Calculated properties

Calculations on a Ga atom (with a share of the trapped electrons; neighbours O at 1.85, 1.87 and 1.96 Å; nearest metal Zn at 2.64 Å; 1.7 Å from the defect) at an O vacancy (charge 0; the missing O was bonded to 2 Ga and 1 Zn; nearest metals Zn at 1.6 Å, Ga at 1.7 Å, Ga at 1.7 Å, Ga at 3.2 Å and Ga at 3.7 Å) in amorphous Ga-Zn-O with Ga:Zn = 5:1 with r2SCAN ΔSCF (remark: not checked against measurements; a learned potential made the glass) yield a core-level Ga 2p binding-energy shift (relative to its element's mean in the defect-free film) of 0.06 eV.
With HSE06 ΔSCF on r2SCAN geometries, we obtain for the Ti$_\text{In}$-Ga$_\text{In}$ complex in bixbyite In$_2$O$_3$ (No. 206) (charge +1, on the In site with 6 O at 2.13 to 2.23 Å, atom: Ga with 5 O at 1.97 to 2.06 Å, part of the defect) (remark: such values missed their lab check, which had only other elements) a core-level Ga 2p binding-energy shift (relative to Ga on In's site at charge 0) of 0.55 eV.
With LAK ΔSCF on r2SCAN geometries, we obtain for a Ga atom (neighbours O at 1.81, 1.85 and 1.87 Å; H at 1.63 Å; nearest metal Ga at 3.00 Å; 1.63 Å from the defect) at an O vacancy holding two H (charge +2; as one H on metal and a hydroxyl; the missing O was bonded to 3 Ga and 1 Zn; nearest metals Ga at 1.8 Å, Ga at 2.0 Å, Ga at 2.4 Å, Zn at 2.7 Å and Ga at 3.5 Å) in a-In–Ga–Zn–O with cation ratio In:Ga:Zn = 1:4:1 (remark: not checked against measurements; a learned potential made the glass; without the cell's charged background, about 0.2 eV higher per unit of positive charge) a core-level Ga 2p binding-energy shift (relative to its element's mean in the defect-free film) of -0.03 eV.
Calculations on a Ga atom (with a share of the trapped electrons; neighbours O at 1.92, 1.92 and 1.93 Å; nearest metal Zn at 2.54 Å; 1.42 Å from the defect) at an O vacancy with one H 2.5 Å away (charge -1; as H on metal; the missing O was bonded to 2 Ga and 1 Zn; the metals nearest to the vacant site are Ga at 1.4 Å, Zn at 1.6 Å, Ga at 2.9 Å, Ga at 3.4 Å and Zn at 3.4 Å) in a-In–Ga–Zn–O with cation ratio In:Ga:Zn = 2:3:1 with HSE06 ΔSCF on r2SCAN geometries (remark: not checked against measurements; a learned potential made the glass; metals trap two of the electrons, and in HSE06 such forms are almost never as stable as charge +1; without the cell's charged background, about 0.2 eV higher per unit of positive charge) yield a core-level Ga 2p binding-energy shift (relative to its element's mean in the defect-free film) of -0.80 eV.
Calculations on the Na$_\text{Mg}$-Ga$_\text{Mg}$ complex in MgO (charge 0, atom: Ga with 6 O at 2.00 to 2.07 Å, part of the defect) with HSE06 ΔSCF on r2SCAN geometries (remark: such values missed their lab check, which had only other elements) yield a core-level Ga 2p binding-energy shift (relative to Ga on Mg's site at charge +1) of -0.42 eV.
Calculations on a Ga atom (with a share of the trapped electrons; neighbours O at 1.92, 1.97 and 2.11 Å; nearest metal Ga at 2.85 Å; 3.16 Å from the defect) at interstitial H (charge -1; as a hydroxyl; nearest metals Ga at 2.5 Å, Ga at 2.5 Å, Ga at 2.7 Å, Ga at 3.2 Å and Ga at 3.2 Å) in a-Ga$_2$O$_3$ with LAK ΔSCF on r2SCAN geometries (remark: not checked against measurements; a learned potential made the glass; metals trap two of the electrons; without the cell's charged background, about 0.2 eV higher per unit of positive charge) yield a core-level Ga 2p binding-energy shift (relative to its element's mean in the defect-free film) of -1.07 eV.
With HSE06 ΔSCF, we obtain for a Ga atom (bonded to 3 N at 1.87 to 1.89 Å; 0.0 Å from the defect's centre; 1.2 Å into the GaN from the interface at the Ga face (0001) of GaN) at a Ga dangling bond (backed by three N) (charge +1; 1.2 Å into the GaN from the interface at the Ga face (0001) of GaN) in a stack of Al$_2$SiO$_5$ layer on the (0001) surface of GaN (remark: atoms' shifts narrowly missed their lab check; one small model of the interface) a core-level Ga 2p binding-energy shift (relative to the mean line inside the GaN without the defect) of 1.57 eV.
Calculations on a Ga atom (bonded to 1 O at 1.81 Å and 3 N at 1.85 to 2.00 Å; 1.8 Å from the defect's centre; 0.8 Å into the GaN from the interface) at an N dangling bond (backed by three Ga) (charge -1; 0.8 Å into the GaN from the interface) in a stack of SiO$_2$ layer on the (1$\bar{1}$00) surface of GaN with PBEsol ΔSCF on HSE06 geometries (remark: atoms' shifts narrowly missed their lab check; one small model of the interface) yield a core-level Ga 2p binding-energy shift (relative to the same atom without the defect) of -1.07 eV, an initial-state part of the Ga 2p shift (relative to the same atom without the defect) of -1.03 eV and a final-state (screening) part of the Ga 2p shift (relative to the same atom without the defect) of -0.04 eV.
With HSE06 ΔSCF on r2SCAN geometries, we obtain for a Ga atom (neighbours O at 1.79, 1.88, 1.89 and 2.00 Å; nearest metal Ga at 3.01 Å) in amorphous In-Ga-O with In:Ga = 1:5 (defect-free, melt-quenched sample 4) (remark: not checked against measurements; a learned potential made the glass) a core-level Ga 2p binding-energy shift (relative to its element's mean in the defect-free film) of 0.03 eV.
Calculations on a Ga atom (with a share of the trapped electrons; neighbours O at 1.92, 1.94 and 2.05 Å; nearest metal In at 2.87 Å; 2.45 Å from the defect) at interstitial H (charge -1; as a hydroxyl; nearest metals Ga at 2.4 Å, Ga at 2.5 Å, In at 2.6 Å, In at 2.7 Å and Zn at 3.2 Å) in a-In–Ga–Zn–O with cation ratio In:Ga:Zn = 3:1:2 with LAK ΔSCF on r2SCAN geometries (remark: not checked against measurements; a learned potential made the glass; it may ionize in a larger cell; metals trap two of the electrons, and in HSE06 such forms are almost never as stable as charge +1; without the cell's charged background, about 0.2 eV higher per unit of positive charge) yield a core-level Ga 2p binding-energy shift (relative to its element's mean in the defect-free film) of -0.62 eV.
With LAK ΔSCF on r2SCAN geometries, we obtain for a Ga atom (with a share of the trapped electrons; neighbours O at 1.88, 1.89 and 1.93 Å; nearest metal Ga at 2.56 Å; 1.48 Å from the defect) at an O vacancy with one H 2.8 Å away (charge -1; as H on metal; the missing O was bonded to 2 Ga and 2 Zn; the metals nearest to the vacant site are Ga at 1.5 Å, Ga at 1.6 Å, Zn at 2.5 Å, Zn at 2.8 Å and Ga at 3.6 Å) in a-InGaZnO$_4$ at a low density of 5.24 g/cm³ (remark: not checked against measurements; a learned potential made the glass; metals trap two of the electrons, and in HSE06 such forms are almost never as stable as charge +1; without the cell's charged background, about 0.2 eV higher per unit of positive charge) a core-level Ga 2p binding-energy shift (relative to its element's mean in the defect-free film) of -0.49 eV.
With r2SCAN ΔSCF, we obtain for a Ga atom (neighbours O at 1.89, 1.89, 1.92 and 2.00 Å; H at 1.81 Å; nearest metal In at 3.11 Å; 1.81 Å from the defect) at an O vacancy holding one H (charge +1; as H on metal; the missing O was bonded to 3 In and 1 Ga; nearest metals Ga at 2.0 Å, In at 2.1 Å, In at 2.2 Å, In at 2.4 Å and In at 3.6 Å) in amorphous In-Ga-O with In:Ga = 3:1 (remark: not checked against measurements; a learned potential made the glass; without the cell's charged background, about 0.2 eV higher per unit of positive charge) a core-level Ga 2p binding-energy shift (relative to its element's mean in the defect-free film) of 0.25 eV.
With r2SCAN ΔSCF, we obtain for a Ga atom (with a share of the trapped electrons; neighbours O at 1.94, 1.98 and 2.00 Å; nearest metal Zn at 2.49 Å; 4.29 Å from the defect) at interstitial H (charge -1; as a hydroxyl; nearest metals Zn at 2.4 Å, Zn at 2.5 Å, Zn at 2.6 Å, Zn at 2.7 Å and In at 2.8 Å) in amorphous In-Ga-Zn oxide (In:Ga:Zn = 1:1:2) (remark: not checked against measurements; a learned potential made the glass; it may ionize in a larger cell; metals trap two of the electrons, and in HSE06 such forms are almost never as stable as charge +1; without the cell's charged background, about 0.2 eV higher per unit of positive charge) a core-level Ga 2p binding-energy shift (relative to its element's mean in the defect-free film) of -0.69 eV.
With HSE06 ΔSCF on r2SCAN geometries, we obtain for the Ta$_\text{Zr}$-Ga$_\text{Zr}$ complex in m-ZrO$_2$ (charge 0, atom: Ga with 6 O at 1.92 to 2.22 Å, part of the defect) (remark: such values missed their lab check, which had only other elements) a core-level Ga 2p binding-energy shift (relative to Ga on Zr's site at charge -1) of 0.15 eV.
With HSE06 ΔSCF on r2SCAN geometries, we obtain for the Pt$_\text{Si}$-Ga$_\text{Si}$ complex in Si (charge -1, atom: Ga with 3 Si at 2.39 to 2.41 Å and 1 Pt at 2.49 Å, part of the defect) (remark: such values missed their lab check, which had only other elements; the ground state's spin is unsure; one k-point can split like atoms by about 0.3 eV) a core-level Ga 2p binding-energy shift (relative to Ga on Si's site at charge -1) of 0.42 eV.
Calculations on a Ga atom (with a share of the trapped electrons; neighbours O at 1.90, 1.94 and 1.97 Å; nearest metal Zn at 2.40 Å; 1.92 Å from the defect) at an O vacancy holding one H (charge -1; as H on metal; the missing O was bonded to 2 Ga and 1 Zn; nearest metals Zn at 1.8 Å, Ga at 1.9 Å, Ga at 2.1 Å, Zn at 2.7 Å and Ga at 3.4 Å) in amorphous Ga-Zn-O with Ga:Zn = 1:2 with r2SCAN ΔSCF (remark: not checked against measurements; a learned potential made the glass; metals trap two of the electrons, and in HSE06 such forms are almost never as stable as charge +1; without the cell's charged background, about 0.2 eV higher per unit of positive charge) yield a core-level Ga 2p binding-energy shift (relative to its element's mean in the defect-free film) of -0.59 eV.
Calculations on the metal atom (of those within 4 Å) whose 1s level changes most at interstitial H (charge +1) in a-In–Ga–Zn–O with cation ratio In:Ga:Zn = 1:3:2 with LAK ΔSCF on r2SCAN geometries (remark: not checked against measurements; a learned potential made the glass; without the cell's charged background, about 0.2 eV higher per unit of positive charge; some sites include a lasting rearrangement of the glass) yield a core-level Ga 2p binding-energy shift (relative to its element's mean in the defect-free film, mean over 15 sites where that is Ga) of 0.39 eV, a core-level Ga 2p binding-energy shift (relative to its element's mean in the defect-free film, lowest of 15 sites where that is Ga) of -0.04 eV, a core-level Ga 2p binding-energy shift (relative to its element's mean in the defect-free film, highest of 15 sites where that is Ga) of 0.81 eV, a core-level In 3d binding-energy shift (relative to its element's mean in the defect-free film, mean over 5 sites where that is In) of 0.22 eV, a core-level In 3d binding-energy shift (relative to its element's mean in the defect-free film, lowest of 5 sites where that is In) of -0.06 eV and a core-level In 3d binding-energy shift (relative to its element's mean in the defect-free film, highest of 5 sites where that is In) of 0.44 eV.
Calculations on a Ga atom (neighbours O at 1.79, 1.83, 1.84 and 1.89 Å; nearest metal Ga at 2.96 Å) in amorphous In-Ga-O with In:Ga = 1:2 (defect-free, melt-quenched sample 7) with LAK ΔSCF on r2SCAN geometries (remark: not checked against measurements; a learned potential made the glass) yield a core-level Ga 2p binding-energy shift (relative to its element's mean in the defect-free film) of -0.36 eV.
With r2SCAN ΔSCF, we obtain for a Ga atom (neighbours O at 1.81, 1.84 and 1.93 Å; H at 1.60 Å; nearest metal Ga at 3.05 Å; 1.6 Å from the defect) at an O vacancy holding two H (charge +2; as one H on metal and a hydroxyl; the missing O was bonded to 1 In, 1 Ga and 1 Zn; nearest metals Ga at 1.7 Å, In at 2.3 Å, Zn at 2.4 Å, In at 3.3 Å and Zn at 3.4 Å) in a-In–Ga–Zn–O with cation ratio In:Ga:Zn = 2:1:2 (remark: not checked against measurements; a learned potential made the glass; without the cell's charged background, about 0.2 eV higher per unit of positive charge) a core-level Ga 2p binding-energy shift (relative to its element's mean in the defect-free film) of 0.54 eV.
Calculations on the nearest metal to an H on metal at an O vacancy holding one H (charge +1) in a-In–Ga–Zn–O with cation ratio In:Ga:Zn = 10:1:1 with r2SCAN ΔSCF (remark: not checked against measurements; a learned potential made the glass; without the cell's charged background, about 0.2 eV higher per unit of positive charge; some sites aren't minima in HSE06) yield a core-level Ga 2p binding-energy shift (relative to its element's mean in the defect-free film, mean over 6 sites where that is Ga) of 0.18 eV, a core-level Ga 2p binding-energy shift (relative to its element's mean in the defect-free film, lowest of 6 sites where that is Ga) of -0.05 eV and a core-level Ga 2p binding-energy shift (relative to its element's mean in the defect-free film, highest of 6 sites where that is Ga) of 0.70 eV.
Calculations on a Ga atom (neighbours O at 1.82, 1.84, 1.86 and 1.89 Å; nearest metal Zn at 2.94 Å) in a-In–Ga–Zn–O with cation ratio In:Ga:Zn = 2:1:3 (defect-free, melt-quenched sample 3) with LAK ΔSCF on r2SCAN geometries (remark: not checked against measurements; a learned potential made the glass) yield a core-level Ga 2p binding-energy shift (relative to its element's mean in the defect-free film) of 0.30 eV.
With r2SCAN ΔSCF, we obtain for a Ga atom (with a share of the trapped electrons; neighbours O at 1.93, 1.93, 2.01 and 2.05 Å; nearest metal In at 2.86 Å; 1.86 Å from the defect) at an O vacancy (charge 0; the missing O was bonded to 1 In and 2 Ga; nearest metals In at 1.5 Å, Ga at 1.9 Å, In at 3.2 Å, Ga at 3.2 Å and Ga at 3.4 Å) in amorphous In-Ga-O with In:Ga = 2:1 (remark: not checked against measurements; a learned potential made the glass; includes a lasting rearrangement of the glass) a core-level Ga 2p binding-energy shift (relative to its element's mean in the defect-free film) of -0.43 eV.
With HSE06 ΔSCF, we obtain for a Ga atom (bonded to 3 N at 1.87 to 1.88 Å; 2.4 Å from the defect's centre; 3.3 Å into the Al0.25Ga0.75N from the interface at the Ga face (0001) of Al0.25Ga0.75N) at an N vacancy (charge +3; 4.0 Å into the Al0.25Ga0.75N from the interface at the Ga face (0001) of Al0.25Ga0.75N) in a stack of Al$_2$O$_3$ layer on the (0001) surface of Al$_{0.25}$Ga$_{0.75}$N (remark: atoms' shifts narrowly missed their lab check; one small model of the interface; the glass has partly ordered) a core-level Ga 2p binding-energy shift (relative to the same atom without the defect) of 2.04 eV.
Calculations on a Ga atom (bonded to 1 H at 1.77 Å, 3 N at 1.98 to 2.09 Å and 1 O at 2.04 Å; bonded to the added H; 0.7 Å into the GaN from the interface at the Ga face (0001) of GaN) at interstitial H (charge -1; 0.1 Å into the amorphous Al2O3 from the interface at the Ga face (0001) of GaN) in a stack of Al$_2$O$_3$ layer on the (0001) surface of GaN with r2SCAN ΔSCF on HSE06 geometries (remark: atoms' shifts narrowly missed their lab check; one small model of the interface; the glass has partly ordered) yield a core-level Ga 2p binding-energy shift (relative to the mean line inside the GaN without the defect) of -0.40 eV.